Simulation summary

formula, case, functional, result
"(Ca, O)-codoped Al0.75Sc0.25N in the layered hexagonal structure (buckling fixed at zero, 2.08% cation and 2.08% anion substitution, respectively)", "fully relaxed Al35Sc12CaN47O supercell, one special quasi-random structure", r²SCAN+rVV10, CN_eff(N) 4.6; mean N bond length 1.999 Å; CN_eff(O) 3.7; mean O bond length 2.017 Å
"indium and lutetium co-doped AlN, hexagonal BN-like polymorph with planarity enforced, 8.33% and 8.33% of cation sites respectively", "fully relaxed Al40In4Lu4N48 supercell, one special quasi-random structure", r²SCAN+rVV10, CN_eff(N) 4.3; mean N bond length 1.980 Å